DFT results

4H-SiC, mercury substitutional on silicon (Hg(Si)), on the hexagonal site of Si, net spin 2 μB at charge 0 and 1 μB at charge -1 by HISS (remark: from an extrapolated curve; such barriers missed their lab check, and real ones can be far lower) -> classical electron trapping barrier from configuration-coordinate potential energy curves, defect charge 0 before capture 2.44 eV, classical barrier for hole capture at charge state -1 (configuration-coordinate diagram) 0.85 eV
gaseous Nb(NtBu)Br⁻, quartet, anion of: bromo(tert-butylimido)niobium by PBE0-D3(BJ)//ωB97X-D3(BJ) (remark: the doublet is spin-contaminated, so the true gap may differ much) -> doublet-state electronic energy with respect to the quartet state 0.36 eV
β-Si3N4(0001) with 6.0 Cl and 6.0 NH per nm² by HSE06//r2SCAN+rVV10 (remark: a thin slab's edges, which may be those of its other face) -> valence band edge energy on the absolute vacuum scale -7.08 eV
cubic Al₃Sc [Pm-3m], chromium substitutional on scandium (Cr(Sc)) by PBEsol on r2SCAN geometries (remark: not checked against measurements) -> heat of solution of chromium (references: bulk Cr and bulk Sc) 2.36 eV
GaAs, silicon substitutional on gallium (Si(Ga)), charge +1, no free-carrier scattering, 1e20 defects/cm³ by PBEsol (partly with r2SCAN force constants) + T-matrix and Boltzmann transport (remark: the same calculation in r2SCAN missed its lab check on dopants that give free carriers; the defect's scattering is probably a little low) -> κ_lat at room temperature with the defect modeled as a pure force-constant perturbation 32.9 W/mK
hydrogen-terminated germanium (111) with one Ge-H bond per top-layer atom, etch step (*Ge)3GeH + HBr(g) → (*Ge)2GeHBr + *GeH (HBr breaking the Ge-Ge back bond), 1.25 nm² cell by r2SCAN+rVV10 -> vibrational zero-point correction to ΔE‡ with respect to the pre-reaction adsorption complex -0.04 eV, zero-point energy difference, transition state minus isolated reactants -0.02 eV, change in zero-point energy upon adsorption, before reaction 0.02 eV, ZPE correction to the reaction energy (separated reactants → product) 0.06 eV
Y-doped tetragonal (P42/nmc) ZrO₂ with Y on 6.25% of cation sites and compensating vacancies on 1.56% of O sites, clamped to the polar phase's (111) plane at 0% biaxial strain, in its own lowest orientation, one quasi-random Zr30Y2O63 cell by DFT-LDA (remark: not checked against measurements) -> shortest axis of the pseudocubic unit cell 5.044 Å, second-longest pseudocubic lattice parameter 5.057 Å, largest pseudocubic lattice parameter 5.124 Å
a-Al₂O₃ (7.2 OH/nm²), reaction HfCp2Me2 → Hf(C5H5)2Me* + Me* (HfCp2Me2 = bis(cyclopentadienyl)dimethylhafnium), 1.11 nm² cell, gas at 10 Pa by transition-state theory on HSE06-D3(BJ)//r2SCAN+rVV10 (remark: r2SCAN+rVV10 missed its lab check on sticking probabilities; includes a surface proton's move; one patch of a glass that a learned potential made; other bonds change too; the slab has a lower form; with estimated vibrations) -> log10 of the rate constant from the adsorbed state in s⁻¹ at 250 °C 2.2